Simulation summary

With HSE06, we obtain for C on O's site next to N on O's site in monoclinic HfO2 in P21/c (in its lowest form at each charge) (remark: not checked against measurements) a relaxation volume (charge +2, Fermi level at the valence band top) of 2.4 Å³ and a relaxation volume (charge +2, Fermi level at the conduction band bottom) of 2.6 Å³.
With r²SCAN, we obtain for a substitutional gold atom in elemental silicon (in its lowest form at each charge) (remark: the spin is unsure) a relaxation volume (charge +1, Fermi level at the valence band top) of 2.5 Å³, a relaxation volume (charge +1, Fermi level at the conduction band bottom) of -0.3 Å³, a slope of the formation energy with tensile biaxial strain in the (001) plane (charge +1, Fermi level at the valence band top, minimum over orientations) of -98 meV/%, a slope of the formation energy with tensile biaxial strain in the (001) plane (charge +1, Fermi level at the valence band top, maximum over orientations) of 138 meV/%, a slope of the formation energy with tensile strain under uniaxial stress along [110] (charge +1, Fermi level at the valence band top, minimum over orientations) of -46 meV/% and a slope of the formation energy with tensile strain under uniaxial stress along [110] (charge +1, Fermi level at the valence band top, maximum over orientations) of 65 meV/%.
With r²SCAN, we obtain for an arsenic interstitial defect in 4H-carborundum in #186 (in the lowest form on its migration path) (remark: a rival form or path lies close; not checked against measurements) a relaxation volume (charge +1, Fermi level at the valence band top) of 28.3 Å³ and a relaxation volume (charge +1, Fermi level at the conduction band bottom) of 28.7 Å³.